compound  symmetry  case  method  remark  result
Ta4AlSi  P4/mcc  -  HSE  -  density of electronic states g(E) within roughly 0.4 eV on either side of the Fermi level 0.441 states/eV per atom
Cu2PSe4(101) surface  I-42m  4.8 Å film  optB86b-vdW  -  density of electronic states g(E) within roughly 0.2 eV on either side of the Fermi level 0.676 states/eV per atom
Mo4S3Se3Te2  Cm  neutral molybdenum vacancy (site 1 of 4), 24-atom cell, from the pure elements  mBEEF  doubtful: it includes the strain energy of another functional's geometry  ΔE_f 5.28 eV
La6Co2N(010) surface  C2/m  7.7 Å film  GGA-PBEsol  -  γ_surf 0.68 J m⁻²